Calculated properties

According to r2SCAN+rVV10, a free-standing (001) film of 6 cation layers cut from polar orthorhombic (Pca21) Hf0.5Zr0.5O2 (polar axis c, Hf and Zr in alternate planes, with 1 HCl taken up on each face per 26 Å² cell, faces named by its polarization as cut) (remark: not checked against measurements; the film left that phase as it relaxed, and what it became depends on the search) has a layer-averaged cation Bader charge (cation layer 1, numbered from the positive face of the polarisation) of 2.60 e, a layer-averaged cation Bader charge (cation layer 2, numbered from the positive face of the polarisation) of 2.65 e, a layer-averaged cation Bader charge (cation layer 3, numbered from the positive face of the polarisation) of 2.66 e, a layer-averaged cation Bader charge (cation layer 4, numbered from the positive face of the polarisation) of 2.66 e, a layer-averaged cation Bader charge (cation layer 5, numbered from the positive face of the polarisation) of 2.65 e and a layer-averaged cation Bader charge (cation layer 6, numbered from the positive face of the polarisation) of 2.60 e.
At the r2SCAN+rVV10 level, a Pca2_1 HfO2 (100) slab in vacuum (6 cation layers) (polar axis [001], H2O-covered surfaces (1 H2O/25 Å² each)) (remark: not checked against measurements) shows a mean Bader charge of the cations in cation layer 1, counted inward from the surface and averaged over the two faces of 2.64 e, a mean Bader charge of the cations in cation layer 2, counted inward from the surface and averaged over the two faces of 2.66 e and a mean Bader charge of the cations in cation layer 3, counted inward from the surface and averaged over the two faces of 2.66 e.
According to r2SCAN+rVV10, a free-standing (100) film of 6 cation layers cut from antipolar orthorhombic (Pbca) ZrO2 (indexed on a 10.1 × 5.3 × 5.1 Å cell, with 2 × (O replaced by 2 F) on each face per 27 Å² cell) (remark: not checked against measurements) has a mean Bader charge of the cations in cation layer 1, counted inward from the surface and averaged over the two faces of 2.78 e, a mean Bader charge of the cations in cation layer 2, counted inward from the surface and averaged over the two faces of 2.69 e and a mean Bader charge of the cations in cation layer 3, counted inward from the surface and averaged over the two faces of 2.68 e.